Computed values

When Fe$_2$CoIrSc$_4$ (R$\bar{3}$m) is calculated with vdW-DF2 (remark: doubtful: it includes the strain energy of another functional's geometry), the formation enthalpy is -0.5 eV/atom.
We ran DFT-r2SCAN on Sn$_4$Ge$_{10}$SiC (P1) and found that its cell volume per atom is 24 Å3/atom.
We ran WC on Co$_2$TiZr (Fm$\bar{3}$m) and found that its magnetization M is 0.4 Bohr magnetons per atom.
When BiIn$_2$Ni$_3$ (P6/mmm) (ordered, space group P6/mmm, 33% unlike pairs) is calculated with MACE-MPA-0 (machine-learned potential), the formation enthalpy is -0.1 eV/atom.